Simulation summary

Compound  Space group  System  Functional  Remark  Work function Φ [eV]
TaNi2S3  P21/m  sheet, 1 layer  r2SCAN+D3(BJ)  -  5.4
TaRhGe (tantalum rhodium germanide)  Pnma  (010) surface, 7.7 Å film  TASK  -  4.4
Sr-Sc-Pt-Zn compound SrScPt2Zn  I-4m2  (100) surface, 6.3 Å film  r2SCAN meta-GGA  -  3.5
Y-Au-Cu-In compound YAuCuIn  -  (110) film, about 10 Å thick, with Cd for the outermost Au  DFT-LDA  -  4.0
Mg-Pt-Al compound Mg5Pt6Al  Immm  (001) surface, 12.4 Å film  HSE06 hybrid DFT  -  4.1
InAu2Sb (indium gold antimonide)  R-3m  (11-20) surface, 4.2 Å film  r2SCAN meta-GGA  -  4.2
Sc3BC3  P4/mmm  (110) surface, 7.0 Å film  r2SCAN meta-GGA  -  3.7
Cu-Sn compound CuSn2  Fm-3m  (111) surface, 18.5 Å film  OFR2  -  4.2
Sc2Cu2Sn  P4/mbm  (101) surface, 9.3 Å film  HSE06 hybrid DFT  -  3.4
Hf4AlC2Te  P-6m2  (11-20) surface, 8.4 Å film  GGA-PBEsol  -  3.6
WTaAs3  C2/m  (001) surface, 8.0 Å film  r2SCAN meta-GGA  -  4.6
La2Pd6B  P-3m1  (0001) surface, 15.9 Å film  HSE06 hybrid DFT  -  3.8
La-Y-Au compound La4YAu5  P4/mmm  (110) surface, 5.2 Å film  r2SCAN meta-GGA  -  2.9
Pd5Se (palladium selenide)  C2/m  (100) surface, 3.8 Å film  DFT-LDA  -  5.0
Sr-Pt-Zn compound SrPtZn  P4/nmm  (100) surface, 4.3 Å film  r2SCAN+SOC  -  2.6
La-Y-Ru-Pd compound LaYRuPd  F-43m  (110) surface, 9.9 Å film  vdW-DF3-opt1  -  3.4
CaRu2C2 (calcium ruthenium carbide)  I4/mmm  (100) surface, 5.7 Å film  GGA-PBEsol  doubtful  4.4
CaZn2GaAl  -  (100) film, about 10 Å thick ({100} on the underlying tetragonal axes), with In for the outermost Al  GGA-PBEsol  -  4.0
Fe-Ga compound Fe3Ga2  -  (10-11) film, about 8 Å thick, with Mo for the outermost Fe  GGA-PBEsol  -  4.5
Al-Cu compound Al2Cu  P2_1/m  (010) surface, 8.4 Å film  r2SCAN meta-GGA  -  4.3
Mg-In-Sn-Bi compound MgInSnBi  P4mm  (110) surface, 7.3 Å film  MGGAC  -  4.3
V2CSn MAX phase  P63/mmc  (11-20) surface, 7.7 Å film  GGA-PBEsol  -  4.1
Mn-Co-Ga compound Mn3Co4Ga  I4/mmm  (100) surface, 4.0 Å film  GGA-PBEsol  -  4.6
Fe10Si (iron silicide)  -  (100) film, about 10 Å thick, with Ru for the outermost Fe  optB88-vdW  -  4.2
CuAsO2  -  neutral Cu vacancy in a sheet, 32-atom cell  DFT-LDA  doubtful  5.3
SrRh2B2 (strontium rhodium boride)  Fddd  (010) surface, 4.7 Å film  r2SCAN+D3(BJ)-ATM  -  3.8
Rh3BSn  P4/mbm  (101) surface, 10.2 Å film  GGA-PBEsol  -  4.5
In3Se (indium selenide)  R-3m  (11-20) surface, 3.9 Å film  rev-vdW-DF2  -  4.1
Hf-Mn-Fe compound Hf2Mn3Fe  -  (10-10) film, about 12 Å thick (on the ordered crystal's own axes), with Co for the outermost Mn  r2SCAN meta-GGA  doubtful  3.7
Mo2Se3Te  Pm  sheet, 2 layers  rMS-RPBEl  doubtful  5.1
Sc-Au-Ga compound ScAu8Ga2  C2/m  (001) surface, 13.0 Å film  r2SCAN meta-GGA  -  4.4
Ir-Rh compound Ir3Rh  P6_3/mmc  (0001) surface, 6.6 Å film  HSEsol  doubtful  5.7